Calculated properties

- Au₂AgAl (space group P4/mmm): optB86b-vdW (remark: doubtful) mean Fermi velocity 9.825 10⁵ m/s
- Rh3Cu (space group P4/mmm), on the lattice of Ag3Cu: LDA (remark: doubtful) mean Fermi velocity 3.096 10⁵ m/s
- Cu3Au-type PtCu₃, pressure: 3 GPa: rMS-RPBEl (remark: doubtful) mean Fermi velocity 5.406 10⁵ m/s
- Mg₃Ca (space group Pm3̄m): HSE06 (remark: doubtful) mean Fermi velocity 9.332 10⁵ m/s
- Ba₃La (space group Cmmm): MS1 (remark: doubtful) mean Fermi velocity 2.396 10⁵ m/s
- In (space group Cmcm): HSE06 (remark: doubtful) mean Fermi velocity 15.39 10⁵ m/s
- CaSn2Sb (space group P4/mmm), -4.5% biaxial strain in the (001) plane, other dimensions held: r2SCAN+D3(BJ) (remark: doubtful) mean Fermi velocity 8.418 10⁵ m/s, energy relative to the unstrained cell 48.99 meV/atom
- TaPd₂ (space group Immm): r2SCAN mean Fermi velocity 5.415 10⁵ m/s
- InYAuAg (space group F-43m): HSEsol (remark: doubtful) mean Fermi velocity 9.113 10⁵ m/s
- WMoAl₂ (space group Pmmm): HSEsol (remark: doubtful) mean Fermi velocity 9.306 10⁵ m/s
- MgGa2 (space group P6/mmm): LDA (remark: doubtful) mean Fermi velocity 12.16 10⁵ m/s
- LiAgCu (space group Imm2): PBEsol (remark: doubtful) mean Fermi velocity 9.158 10⁵ m/s